Simulation summary

Q: What does r2SCAN give for Ba3Ir2Sn4 (C2/m)?
A: The volume is 30.2 Å³ per atom.

Q: What does r2SCAN+rVV10 give for KInHfTe$_3$ (#11)?
A: The volume is 33.4 Å³ per atom.

Q: What does r2SCAN give for LiZnF$_3$ (#161)?
A: The volume is 10.2 Å³ per atom.

Task: estimate the r2SCAN result for TiRhAu (#63).
Answer: volume 15.7 Å³ per atom